Simulation summary

La2PdCu (space group Amm2) by r2SCAN meta-GGA -> density of electronic states g(E) within roughly 0.2 eV on either side of the Fermi level 0.938 states/eV per atom, average electron speed at the Fermi level 3.531 10⁵ m/s
Fr2NaFeCl6 (francium sodium iron chloride) (space group Fm-3m, No. 225), neutral missing chlorine atom (v_Cl), 30-atom supercell by HSE06 hybrid DFT -> calculated largest energy gap near the Fermi level 0.916 eV, calculated E_LUMO − E_HOMO 0.686 eV, net spin magnetic moment per cell 14 μ_B, maximum local spin moment 4.200 μ_B
NaICl2 (space group P63/mmc) by PET-MAD-S 1.6 (machine-learned potential) (remark: without LO-TO splitting) -> highest optical phonon frequency at Γ 281 1/cm
Y2PtIn (space group P4/mmm) by rMS-RPBEl -> density of electronic states g(E) within roughly 0.2 eV on either side of the Fermi level 0.600 states/eV per atom, average electron speed at the Fermi level 5.062 10⁵ m/s
Zr2VTe6 (zirconium vanadium telluride) (space group C2/m, No. 12), two-dimensional structure, number of layers: 2 by r2SCAN+rVV10 -> work function φ 5.36 eV
Mg2Sc3Cu (space group P4/mmm), Li substituting for Mg, 1 in 8 by r2SCAN+SOC (remark: doubtful: it includes the strain energy of another functional's geometry) -> energy of substitution 0.55 eV
Nb4ZnSnC2 (space group P-6m2) by r2SCAN meta-GGA -> a-axis lattice constant 3.195 Å, lattice parameter c 13.75 Å, density ρ 7.921 g/cm^3, nearest-neighbor distance averaged over all atoms 2.367 Å, smallest interatomic separation 2.173 Å
epsilon-TiO, gallium on the titanium site (Ga_Ti) (6-fold site), 1 of 18 replaced by GFN1-xTB (tight binding) -> density of electronic states g(E) within roughly 0.4 eV on either side of the Fermi level 1.259 states/eV per atom